Simulation summary

Task: estimate the DFT-PBEsol result for a neutral Au vacancy (site 1 of 2) in Pd12Au3Sb (P4/mmm) (32-atom cell).
Answer: DOS within ~0.4 eV of E_F 1.051 states/eV per atom